Simulation summary

amorphous SiO$_2$ surface with a coverage of 4.1 OH/nm², etch step (*O)3SiF + HCl(g) + NH3(g) → (*O)2SiClF + *OH + NH3(g) (HCl breaking the Si-O back bond, with NH3 as the proton's relay), site: Si, initial bonds: F 1.58 Å, O 1.60 Å, O 1.61 Å, O 1.63 Å, bond broken: 1.63 Å, cell area: 1.45 nm² by transition-state theory on HSE06-D3(BJ)//r2SCAN+rVV10 with a ωB97M-V cluster correction (remark: r2SCAN+rVV10 missed its lab check on barriers; a higher saddle may lie on the way; a proton is already shared or passed in the adsorbed state; one patch of a glass that a learned potential made; one site of one small amorphous model; the reference surface relaxed to a lower form; the saddle covers only a later part of the step; the surface is metastable, as it has a lower form) -> log10 of the elementary-step rate constant in s⁻¹ from the adsorbed state at T = 25 °C -11.3, log10 of the elementary-step rate constant in s⁻¹ from the adsorbed state at T = 250 °C -1.1, log10 of the elementary-step rate constant in s⁻¹ from the adsorbed state at T = 600 °C 4.5